Computed values

r2SCAN+rVV10 run on monoclinic Tl2USnTe4 (P2/m, #10) finished: formation energy from the elements = -0.6 eV per atom